Calculations on hexagonal Co<sub>6</sub>ZnGaSn<sub>4</sub> (space group #191) with PBEsol yield a lowest zone-centre optic mode frequency (negative when imaginary) of 47.94 cm-1.
Calculations on cubic ordered Cd<sub>0.75</sub>Zn<sub>0.25</sub>O (space group #215) (under biaxial strain of -0.5% in the (110) plane) with WC yield a lowest zone-centre optic mode frequency (negative when imaginary) of 64.29 cm-1.
Calculations on gamma-Si<sub>3</sub>N<sub>4</sub> (under biaxial strain of +2% in the (111) plane) with HSE06 yield a lowest zone-centre optic mode frequency (negative when imaginary) of 309.4 cm-1.
With HSE06, we obtain for B2 RhAl (space group #221) (under uniaxial strain of -1% in the [110] direction) a lowest zone-centre optic mode frequency (negative when imaginary) of 277.4 cm-1.